Compound; Case; Method; Remark; Result
the gas-phase ion-pair formation e⁻ + BCl(NH2) → B(NH2)⁺ + Cl⁻ + e⁻; -; B2GP-PLYP-D3(BJ)//ωB97X-D3(BJ); not checked against measurements; 0 K thermochemical limit for the reaction 9.10 eV
gas-phase reaction Si(CH3)3(NHSi(CH3)3) + SiCl(OSiH3)3 → SiCl(CH3)3 + Si(CH3)3(NHSi(OSiH3)3); "second reactant: a molecular model of a chloride; surface modeled: silica"; PW6B95-D3(BJ)//ωB97X-D3(BJ); not checked against measurements; enthalpy change of the reaction at 298 K -34.3 kJ/mol
hydroxylated α-cristobalite SiO2(101) (4.9 OH/nm², single silanols); etch step (*O)3SiF + HF(g) + iPrOH(g) → (*O)2SiF2 + *OH + CH3(CH(CH3)(OH))(g) (HF breaking the Si-O back bond, with iPrOH as the proton's relay), supercell cross-section 1.63 nm²; transition-state theory on r²SCAN+rVV10; "this method missed its lab check on barriers; a higher saddle may lie on the way; a lower path may exist; the products lie above the transition state"; "log10 of the elementary-step rate constant in s⁻¹ from the adsorbed state at T = 25 °C -12.1; log10 of the elementary-step rate constant in s⁻¹ from the adsorbed state at T = 250 °C -1.9; log10 of the elementary-step rate constant in s⁻¹ from the adsorbed state at T = 600 °C 3.6"
reaction Ru(C6H6)(chd)* → Ru(cyclo[CCHCHCHCHCH])(chd)* + H* on Ru(0001) precovered with 3.8 NH per nm²; 1.59 nm² cell, chd: 1,3-cyclohexadiene; harmonic transition-state theory on RPBE//rev-vdW-DF2; "any barrier to entering the layer is left out; may be too fast, as any rise to the separated fragments isn't counted"; log10 γ (reaction probability per gas-phase collision with the surface, no blocking by the layer, 300 °C) -15.5